Q: What does r²SCAN + SOC give for Heusler Ga2RhLi (remark: not checked against measurements)?
A: The ρλ at constant λ is 8.27 ×10⁻¹⁶ Ω m².

Q: What does r²SCAN + SOC give for hexagonal MoP [P-6m2, #187] (r2SCAN structure)?
A: The resistivity–mean free path product for transport along a, constant-λ approximation is 13.0 ×10⁻¹⁶ Ω m², the ρλ along the c axis at constant λ is 9.16 ×10⁻¹⁶ Ω m² and the ρλ product (constant mean free path, from the direction-averaged conductivity) is 11.4 ×10⁻¹⁶ Ω m².

Q: What does HSE06 give for CrB4 [Immm] (r2SCAN structure, axes a < b < c) (remark: the lattice has imaginary phonons at 295 K in one or more functionals)?
A: The resistivity–mean free path product for transport along a, constant-λ approximation is 164 ×10⁻¹⁶ Ω m², the ρλ along the b axis at constant λ is 38.2 ×10⁻¹⁶ Ω m², the ρλ along the c axis at constant λ is 41.7 ×10⁻¹⁶ Ω m² and the ρλ product (constant mean free path, from the direction-averaged conductivity) is 53.3 ×10⁻¹⁶ Ω m².

Q: What does PBEsol give for monoclinic Ir4Si5 [P2_1/m, #11] (r2SCAN structure, axes b < a < c)?
A: The ρλ product (constant mean free path, from the direction-averaged conductivity) is 28.8 ×10⁻¹⁶ Ω m².